Crystal & Space group & Case & Theory & Remark & ΔH$_{f}$ [eV atom⁻¹] & measured \\
\hline
CaSnCl$_{4}$ & C2/m & - & rSCAN & doubtful: it includes the strain energy of another functional's geometry & -1.89 & - \\
Zr$_{3}$AlS & Cmcm & - & DFT (LDA) & - & -1.03 & - \\
AgInGeS4 & I-4 & - & MACE-MPA-0+D3(BJ) (machine-learned potential) & - & -0.46 & - \\
KBe$_{2}$BO$_{3}$F$_{2}$ & R32 & relaxed from C2 & rSCAN & doubtful: it includes the strain energy of another functional's geometry & -3.09 & - \\
CoNiPt$_{2}$ & P$\bar{1}$ & - & PET-OMat-S (machine-learned potential) & - & -0.08 & - \\
Ru$_{8}$Ag & I4/mmm & - & MACE-MPA-0 (machine-learned potential) & - & 0.26 & - \\
Zr2Ta2NbFe & C2/m & - & DFT-PBEsol & - & -0.10 & - \\
MnAl2PbO6 & R3 & - & DFT (LDA) & not the ground state; doubtful: it includes the strain energy of another functional's geometry & -2.39 & - \\
Zr$_{3}$Bi$_{2}$As & Cmcm & - & DFT-PBEsol & - & -0.69 & - \\
Mg$_{2}$PdH$_{4}$ & I4/mmm & - & DFT-HSE06 & doubtful: it includes the strain energy of another functional's geometry & -0.26 & - \\
CsKMgPb & P2$_{1}$/m & - & PET-OMAD-S (machine-learned potential) & - & -0.14 & - \\
CdAl2O4 & P-42m & - & DFT-HSE06 & - & -2.48 & CdAl2O4 (phase not stated): formation enthalpy -1919 kJ/mol (298 K) \\
C$_{42}$H$_{24}$N$_{16}$Se$_{2}$ & P$\bar{1}$ & - & r2SCAN+rVV10 & - & 0.15 & - \\
Cu4Sb6N12O & I-43m & - & DFT-PBEsol & - & 0.75 & - \\
MoAs & P63/mmc & - & DFT (LDA) & - & -0.27 & - \\
In$_{4}$AlAs$_{3}$Sb$_{2}$ & Imm2 & - & DFT-PBEsol & - & -0.15 & - \\